DFT results

Calculations on a-SiC$_{0.667}$ (2.468 g/cc) with r²SCAN+rVV10 (remark: a learned potential made the glass; this method failed its lab check; its conductivities tend to be low) yield a 600 K thermal conductivity by the Allen-Feldman (AF) method of 1.05 W/mK.
With r²SCAN+rVV10, we obtain for amorphous Si68Ca32 oxynitride with 18% N (remark: a learned potential made the glass) a harmonic heat capacity at 500 K of 0.920 J g⁻¹ K⁻¹ and a harmonic heat capacity at 600 K of 0.973 J g⁻¹ K⁻¹.
With r²SCAN+rVV10, we obtain for amorphous germanium-silicon-tellurium-selenium (28 at.% Ge, 20 at.% Si, 30 at.% Te and 22 at.% Se) (remark: a learned potential made the glass; its conductivities tend to be high) a 300 K min. thermal conductivity (Cahill-Pohl) of 0.34 W/mK, a Cahill-Pohl minimum thermal conductivity at high temperature of 0.34 W/mK, a longitudinal sound speed c$_L$ of 2.80 km s⁻¹ and a transverse speed of sound of 1.56 km s⁻¹.
Calculations on amorphous germanium-arsenic-selenium-sulfur (24 at.% Ge, 30 at.% As, 20 at.% Se and 26 at.% S) with r²SCAN+rVV10 (remark: a learned potential made the glass; this method failed its lab check; its conductivities tend to be low) yield a 600 K thermal conductivity by the Allen-Feldman (AF) method of 0.165 W/mK.
With r²SCAN+rVV10, we obtain for amorphous La-doped SiO$_2$ (6 cation % La) (remark: a learned potential made the glass; the cells have voids) an electronic dielectric constant of 2.21 and a static permittivity ε$_s$ of 4.44.
Calculations on a-Hf-Ta-Si-O (cation ratio Hf:Ta:Si = 54:38:8) with DFT-r2SCAN (remark: a learned potential made the glass) yield an ε(0) of 16.422.
With r²SCAN+rVV10, we obtain for a-Si$_{0.361}$C$_{0.41}$N$_{0.229}$:H (17 at.% H, 2.119 g/cc) (remark: a learned potential made the glass) a harmonic heat capacity at 100 K of 0.216 J g⁻¹ K⁻¹, a harmonic heat capacity at 150 K of 0.390 J g⁻¹ K⁻¹, a harmonic heat capacity at 200 K of 0.553 J g⁻¹ K⁻¹, a harmonic heat capacity at 250 K of 0.698 J g⁻¹ K⁻¹, a harmonic heat capacity at room temperature of 0.822 J g⁻¹ K⁻¹ and a harmonic heat capacity at 400 K of 1.01 J g⁻¹ K⁻¹.
Calculations on amorphous Ge39Si17Se44 with r²SCAN+rVV10 (remark: a learned potential made the glass; this method failed its lab check; its conductivities tend to be low) yield a 100 K thermal conductivity by the Allen-Feldman (AF) method of 0.176 W/mK, a 150 K thermal conductivity by the Allen-Feldman (AF) method of 0.191 W/mK, a 200 K thermal conductivity by the Allen-Feldman (AF) method of 0.197 W/mK, a 250 K thermal conductivity by the Allen-Feldman (AF) method of 0.201 W/mK, a 400 K thermal conductivity by the Allen-Feldman (AF) method of 0.205 W/mK and a 500 K thermal conductivity by the Allen-Feldman (AF) method of 0.206 W/mK.
With r²SCAN+rVV10, we obtain for a-In-Ga-Zn-Zr-O (cation ratio In:Ga:Zn:Zr = 46:28:20:6) (remark: a learned potential made the glass) an electronic dielectric constant of 4.18 and a static permittivity ε$_s$ of 15.7.
Calculations on amorphous Al40Hf31Nb29 oxide with r²SCAN+rVV10 (remark: a learned potential made the glass) yield a harmonic heat capacity at 500 K of 0.512 J g⁻¹ K⁻¹ and a harmonic heat capacity at 600 K of 0.534 J g⁻¹ K⁻¹.
Calculations on a-La-Hf-Zr-Sc-O (cation ratio La:Hf:Zr:Sc = 49:23:16:12) with r²SCAN+rVV10 (remark: a learned potential made the glass; this method failed its lab check; its conductivities tend to be low) yield a 600 K thermal conductivity by the Allen-Feldman (AF) method of 0.866 W/mK.
With DFT-r2SCAN, we obtain for a-Si$_{16.5}$Ta$_{15.1}$Al$_{3.5}$O$_{42.1}$N$_{22.7}$ (remark: a learned potential made the glass) a formation energy of -2.188 eV/atom.